Formula & Symmetry & Case & Functional & Result \\
\hline
ReWSe$_{2}$Te$_{2}$ & P3m1 & - & LDA+SOC & density of electronic states g(E) within roughly 0.2 eV on either side of the Fermi level 0.559 states/eV per atom; highest spin moment of any atom 0.001 Bohr magnetons \\
Sc$_{2}$CuGa & P4/mmm & - & hybrid DFT (HSE06) & density of electronic states g(E) within roughly 0.2 eV on either side of the Fermi level 0.573 states/eV per atom \\
Pb$_{3}$Ge$_{7}$ & R3m & - & PBEsol+SOC & density of electronic states g(E) within roughly 0.2 eV on either side of the Fermi level 0.281 states/eV per atom \\
TaRu$_{3}$Ge$_{2}$ & P4/mmm & uniaxial [001] strain of -1.6% & DFT (r2SCAN) & density of electronic states g(E) within roughly 0.2 eV on either side of the Fermi level 0.514 states/eV per atom; axial stress under uniaxial loading (tensile positive) -3.832 GPa \\
HfSTe & P$\bar{3}$m1 & - & hybrid DFT (HSE06) & density of electronic states g(E) within roughly 0.2 eV on either side of the Fermi level 0.202 states/eV per atom \\
V2MoFe & Fm-3m & on the lattice of V2CrFe & WC & density of electronic states g(E) within roughly 0.2 eV on either side of the Fermi level 0.497 states/eV per atom; highest spin moment of any atom 0.000 Bohr magnetons \\
Al2B2P3As & P3m1 & +1.5% shear strain between [0001] and [11-20] & DFT (PBEsol) & density of electronic states g(E) within roughly 0.2 eV on either side of the Fermi level 0.086 states/eV per atom; strain-induced change in total energy 0.444 meV/atom; shear stress 0.585 GPa \\
Sn3STe3Se2 & P1 & - & DFT (LDA) & density of electronic states g(E) within roughly 0.2 eV on either side of the Fermi level 0.445 states/eV per atom \\
MoS3 & Imma & -2% biaxial strain in the (001) plane & r2SCAN+SOC & density of electronic states g(E) within roughly 0.2 eV on either side of the Fermi level 0.708 states/eV per atom; strain-induced change in total energy 8.659 meV/atom; mean in-plane stress (negative in compression) -3.419 GPa \\
MgHf$_{2}$Zr & P4mm & - & DFT (r2SCAN) & density of electronic states g(E) within roughly 0.2 eV on either side of the Fermi level 0.896 states/eV per atom; mean magnitude of the group velocity on the Fermi surface 2.828 10⁵ m/s; directionally averaged bare plasma frequency 3.760 eV; intraband plasma energy for polarisation parallel to the basal plane 3.956 eV; bare c-axis plasma frequency ω$_{p}$,c 3.335 eV; mean ρ$_{0}$ × λ over crystal directions 13.35 10⁻¹⁶ Ω m² \\
Mo$_{2}$Co & I4/mcm & - & DFT (PBEsol) & density of electronic states g(E) within roughly 0.2 eV on either side of the Fermi level 1.066 states/eV per atom; Voigt–Reuss–Hill shear modulus 119.2 GPa; VRH Young's modulus 313.8 GPa; elastic stiffness constant C$_{11}$ 428.8 GPa; elastic stiffness constant C$_{12}$ 229.2 GPa; elastic stiffness constant C$_{13}$ 194.9 GPa \\
CoNi$_{8}$ & I4/mmm & - & DFT (r2SCAN) & density of electronic states g(E) within roughly 0.2 eV on either side of the Fermi level 0.975 states/eV per atom; spin polarisation near the Fermi level -71.83 %; highest spin moment of any atom 2.059 Bohr magnetons \\